Cd3HgZn2Se6 in Cm was studied in DFT-PBE, where its formation energy equals -0.56 eV per atom. Within PBE+U, LiMnBiF₆ in P321 is found to have a formation energy of -2.88 eV per atom. Sn4S2SeTe in Pm was studied in PET-OMat-S (machine-learned potential) (remark: doubtful: it includes the strain energy of another functional's geometry), where its formation energy equals -0.38 eV per atom. Within DFT-PBEsol, NbWHf₂O₈ in Cm is found to have a formation energy of -2.79 eV per atom. Within PBE+D3(BJ), NbPtS₄ in P2/m is found to have a formation energy of -0.65 eV per atom. Au₇In₃Sn₂Bi₃ in P3m1 was studied in PET-OMAD-S (machine-learned potential), where its formation energy equals -0.06 eV per atom. InB₂N₂P in P3m1 was studied in DFT (LDA), where its formation energy equals -0.29 eV per atom. Within DFT-PBE, AuInO₂ in P3m1 (remark: doubtful: it includes the strain energy of another functional's geometry) is found to have a formation energy of -0.40 eV per atom. 3C-SiC in F-43m was studied in DFT-r2SCAN, where its formation energy equals -0.36 eV per atom. As measured, it has a formation enthalpy of -66.9 kJ/mol, or -0.347 eV/atom (3C, 300 K). Hf₂SiGeTe₈ in Pmmm was studied in DFT-r2SCAN, where its formation energy equals -0.27 eV per atom. BaSrNb2O6 in P4/mmm was studied in DFT-PBEsol, where its formation energy equals -3.00 eV per atom. Within PET-MAD-S 1.6 (machine-learned potential), In₄SbAs₃ in P-43m is found to have a formation energy of -0.32 eV per atom. Within PET-OMat-S (machine-learned potential), Bi₃P in Cm is found to have a formation energy of 0.12 eV per atom. YBaCuFeO₅ in P4mm was studied in DFT-PBEsol, where its formation energy equals -2.19 eV per atom. Ba₂CaTi₃O₉ in Cmmm was studied in DFT-PBEsol, where its formation energy equals -3.20 eV per atom. MgCd₄Te₅ in I-4m2 was studied in PET-OMat-S (machine-learned potential), where its formation energy equals -0.55 eV per atom. Within PBE+SOC, LiAg2CuSe2 in P-6m2 (remark: doubtful: it includes the strain energy of another functional's geometry) is found to have a formation energy of -0.24 eV per atom. Within WC, CuAuSn₈ in C222 is found to have a formation energy of -0.06 eV per atom. Zr₂S₂SeTe in Pm was studied in PBE+D3(BJ), where its formation energy equals -1.23 eV per atom. Within PET-OMat-S (machine-learned potential), FeSi in C2/m is found to have a formation energy of -0.33 eV per atom. As measured, FeSi (P213) has a formation enthalpy of -80.3 kJ/mol (298 K). Within DFT-PBEsol, PbTaSbO₆ in F-43m is found to have a formation energy of -1.97 eV per atom. Within SevenNet-0 (machine-learned potential), PbSrRu₂O₆ in P4mm is found to have a formation energy of -1.36 eV per atom. Pb₂SnTiO₆ in P4mm was studied in DFT-PBE, where its formation energy equals -1.83 eV per atom. Sn₂HgSeTe₂ in P3m1 was studied in PET-OMat-S (machine-learned potential), where its formation energy equals -0.23 eV per atom. Sc₃InBN₅ in R3m was studied in revTPSS (remark: doubtful: it includes the strain energy of another functional's geometry), where its formation energy equals -0.78 eV per atom. MnS in P6₃/mmc was studied in DFT-PBEsol, where its formation energy equals -0.58 eV per atom. As measured, MnS (amorphous) has a formation enthalpy of -1.11 eV/atom (298 K, precipitated, pink). Within rev-vdW-DF2, ScZnTlC₂ in P-4m2 is found to have a formation energy of 0.68 eV per atom. Within PBE+U, Sb₂Fe₂Ga₂O₉ in Pbam is found to have a formation energy of -1.91 eV per atom. Sr₂PbNbO₆ in Fm-3m was studied in DFT-r2SCAN, where its formation energy equals -2.55 eV per atom. ZnBi2O6 in P42/mnm was studied in DFT-PBE (remark: doubtful), where its formation energy equals -0.84 eV per atom. Within PBE+D3(BJ), WHf₂MoS₅Se₃ in Pm is found to have a formation energy of -0.99 eV per atom. Within DFT-PBE, SnHfSiO₆ in P222₁ (P2221 atomic arrangement with 100% mixed pairs) is found to have a formation energy of -2.46 eV per atom.